First-principles data

Formula & System & Method & Remark & Result \\
\hline
SiCl2CH3 adsorbed on Ni/Si-terminated NiSi(111) & - & rev-vdW-DF2 & this method missed its lab check & E_form using CH4, SiH4, HCl and H2 gases as references -2.63 eV \\
gas-phase reaction Hf(OMe)3(OSiMe3) → Hf(OMe)3 + OSiMe3 & - & ωB97M-V//PBE0-D3(BJ) & not checked against measurements & DH_298 (bond dissociation enthalpy) 567.2 kJ mol⁻¹; ΔG (298 K, 1 bar) 504 kJ mol⁻¹; ΔG (500 K, 1 bar) 456 kJ mol⁻¹; ΔG (700 K, 1 bar) 409 kJ mol⁻¹ \\
•Si≡Si3 defect near the HfO2/Si(001) interface & 0.7 Å into the Si from interface 2, the lower (001) face of Si against HfO2, total charge 0, reaction: Si• + NH3 → Si-NH2 + H & RPBE & one path at one site in one model; the released atom ends up bonded, not free; more than one step, with one saddle converged; not checked against measurements & transition-state energy, ETS, with the bare neutral dangling bond and NH3 in the gas phase as the energy zero 1.21 eV \\
individual Mn atom on the (110) surface of Mo & - & RPBE & the same calculation in r2SCAN+rVV10 missed its lab check on metal adatoms & adatom adsorption energy E_ads (gas-phase atom as zero, negative if bound) -2.840 eV \\
wurtzite Al0.75Sc0.25N with B on 8.33% of the cation sites & (0001) film at +2% biaxial strain, one quasi-random Al32Sc12B4N48 cell, uniform polarization reversal through the layered hexagonal structure & r²SCAN & - & Ps = ΔP/2 along the c axis 110.7 μC cm⁻² \\
α-cristobalite SiO2(101) with an F coverage of 4.9 nm⁻² & ligand transfer F* + SiHCl(CH3)2 → Cl* + SiHF(CH3)2, which hands Cl to a top Si atom (originally bonded to 3 O and 1 F), A = 1.63 nm² per surface cell & transition-state theory on ωB97M-V//r2SCAN+rVV10 with a CCSD(T) cluster correction & r2SCAN+rVV10 missed its lab check on barriers & log10 of the rate per vacant site in s⁻¹ for barrier crossing from the gas phase, 1 Torr and 150 °C -19.9; log10 of the rate per vacant site in s⁻¹ for barrier crossing from the gas phase, 1 Torr and 250 °C -16.0; log10 of the rate per vacant site in s⁻¹ for barrier crossing from the gas phase, 1 Torr and 350 °C -13.3; log10 of the unimolecular rate constant in s⁻¹ at 150 °C, adsorbed state to transition state -12.9; log10 of the unimolecular rate constant in s⁻¹ at 250 °C, adsorbed state to transition state -8.2; log10 of the unimolecular rate constant in s⁻¹ at 350 °C, adsorbed state to transition state -5.0 \\
model native oxide of Cu: Cu2O(100), bridging OH coverage 5.6 per nm² & reaction O-H* + MoCl5 → O-MoCl4* + HCl at a full inhibitor layer of (dimethylamino)trimethylsilane (bound by SiMe3(NMe2) + H* → SiC3H9* + C2H7N; 2.8 per nm²), less one molecule per cell,, slab cell with a surface area of 1.43 nm² & rev-vdW-DF2//r2SCAN+rVV10 & not checked against measurements & transition-state level, with the zero of energy at the separated reactants -0.72 eV; surface reaction barrier starting from the adsorbed state 0.80 eV; ETS(inhibited) − ETS(uninhibited), each at its best site 0.77 eV; energy of the adsorbed products relative to the separated reactants -1.29 eV; overall energy change of reaction from isolated reactants to isolated products -0.97 eV \\
bare W(110) versus amorphous Si3N4 with surface densities of 4.3 nm⁻² NH2 and 4.3 nm⁻² NH & initial uptake of tetrakis(dimethylamido)hafnium after the inhibitor butyl(dimethylamino)dimethylsilane (100 Pa; a full layer wherever it stays), precursor supplied at 10 Pa & transition-state theory on r2SCAN+rVV10 (no better than guessing on published processes) & this method missed its lab check on sticking probabilities; first steps on ideal surfaces, not a film's selectivity; one patch of a glass that a learned potential made; the slab has a lower form; this approach missed its lab check on selectivity; uptake on W(110) may be too high & lg of the substrate-to-substrate uptake rate ratio, W(110) divided by Si3N4, T = 150 °C -15.7; lg of the substrate-to-substrate uptake rate ratio, W(110) divided by Si3N4, T = 250 °C -13.0; lg of the substrate-to-substrate uptake rate ratio, W(110) divided by Si3N4, T = 350 °C -11.0 \\